Simulation summary

RPBE gives fcc Cu Σ9 (221)[1-10] symmetrical tilt grain boundary with In impurity (1 solute atom per 0.77 nm²) (remark: only its sign in r2SCAN was checked against measurements) a Rice-Wang change in the work of separation per solute atom (negative if embrittling) (solute left where the cleavage finds it) of -0.71 eV.

DFT (PBEsol) predicts that Mo(Ti) Σ3 (112)/[1-10] symmetric tilt grain boundary, bcc Mo host with Ti at the boundary (1 solute atom per 0.73 nm²) (remark: only its sign in r2SCAN was checked against measurements) has a Rice-Wang change in the work of separation per solute atom (negative if embrittling) (solute at its most stable site on either fracture surface) of -0.21 eV.